* MnFe2Co2 [Fmmm], +0.75% biaxial strain in the (001) plane: MEAM (force field) (remark: doubtful: it relaxed to a cell whose proportions differ from the given one's by over 8%) volume 12 Å³ per atom
* In4AlSb4As [Imm2, no. 44]: PET-OMat-S (machine-learned potential) enthalpy of formation -0.1 eV per atom
* BaSrHfSnO6 [Pmmm, no. 47]: DFT (PBE) enthalpy of formation -2.8 eV per atom
* MgCdZn2O4 [P3m1, no. 156], +0.75% uniaxial strain along [11-20]: DFT (PBEsol) directionally averaged hole effective mass (harmonic mean) 0.478 m0, E(ε) − E(0) 0.201 meV per atom, longitudinal stress in uniaxial tension (+) or compression (−) 0.718 GPa
* W2Mo2S7Se, two-dimensional crystal, +0.5% biaxial strain in its plane: HSE06 hybrid DFT computed E_gap 2.1 eV
* CrNb3N4 [R-3m, no. 166]: PW91 magnetic moment 0.3 μ_B/atom
* A-La2O3, -3% biaxial strain in the (0001) plane, other dimensions held: HSE06@PBE computed E_gap 5.7 eV; vs measured: unstrained La2O3 (P-3m1): band gap = 6.0 eV (approximate)
* Be3ZnS2Se2 [I4/mmm, no. 139]: PET-OMAD-S (machine-learned potential) volume 14 Å³ per atom
* TaVC2 [P-6, no. 174]: r2SCAN meta-GGA crystal density 9.886 g/cm^3, average nearest-neighbor distance 2.075 angstrom, lattice parameter a 5.060 angstrom, cell length c 5.817 angstrom, ⟨d⟩ from the V site to its 6 NNs 2.077 angstrom
* Rb4K2Fe2O5 [C2/m, no. 12]: PBE+U lattice parameter a 6.992 angstrom, cell length b 12.03 angstrom, cell length c 6.970 angstrom, angle β between the conventional lattice vectors a and c 90.20 deg
* TiMoN2 [Cc, no. 9]: DFT (PBEsol) lattice parameter a 5.650 angstrom, cell length b 9.859 angstrom, cell length c 5.532 angstrom, crystal density 7.409 g/cm^3, average nearest-neighbor distance 2.128 angstrom, angle β between the conventional lattice vectors a and c 90.17 deg
* ZrSSe [P2/m, no. 10]: PBE+D3(BJ) isotropic shear modulus μ (Hill approximation) 26.90 GPa, VRH-averaged elastic modulus E 65.15 GPa
* HfSiC2 [P63mc]: DFT (PBE) conduction-band effective mass 0.34 m0
* MgZn4O5 [R-3m, no. 166], -0.5% biaxial strain in the (0001) plane: MACE-MPA-0 (machine-learned potential) volume 10 Å³ per atom
* In2S2Te [I4/mmm, no. 139]: PBE+D3(BJ) volume 24 Å³ per atom
* LuY2N3 [P-3m1, no. 164]: DFT (PBEsol) enthalpy of formation -1.9 eV per atom
* WC-type MoN, -2% biaxial strain in the (10-10) plane: DFT (PBEsol) cell length c 2.769 angstrom, crystal density 9.468 g/cm^3, average nearest-neighbor distance 2.137 angstrom, shortest bond length from N to its first coordination sphere 2.137 angstrom, longest N–neighbour distance in the first coordination sphere 2.160 angstrom, out-of-plane strain ε⊥ for the (10-10) orientation 1.433 %; vs measured: unstrained MoN (Bh, P-6m2): a = 2.87, c = 2.81 Å; unstrained MoN (phase not stated): density = 9180 kg/m³
* FePtNi6 [P4/mmm, no. 123], -1% biaxial strain in the (110) plane: DFT (PBEsol) magnetic moment 0.9 μ_B/atom
* wurtzite CdSe, -1.2% biaxial strain in the (0001) plane: LDA (VWN) (remark: doubtful: the gap is so narrow that the bands may be inverted) conduction-band effective mass 0.03 m0; vs measured: unstrained CdSe (P63mc): electron mass = 0.13 m_e (mean value)
* CdSnCu2O4 [C2, no. 5]: PBE+D3(BJ) largest on-site spin moment 0.463 μ_B
* Sn3PtSe8 [C2/m, no. 12]: PBE+D3(BJ) crystal density 6.783 g/cm^3, average nearest-neighbor distance 2.646 angstrom, lattice parameter a 23.82 angstrom, cell length b 3.827 angstrom, cell length c 6.611 angstrom, angle β between the conventional lattice vectors a and c 106.0 deg
* GeZrN2 [R-3m, no. 166]: r²SCAN+rVV10 (remark: doubtful: the gap is so narrow that the bands may be crossed or inverted) computed lowest direct band-gap energy E_dir 1.184 eV
* FeMnCdPb [P4mm, no. 99], at 6 GPa: DFT (PBEsol) magnetic moment 1.4 μ_B/atom
* V4S7Se [R3m, no. 160]: SevenNet-l3i5 (machine-learned potential) bulk modulus 34 GPa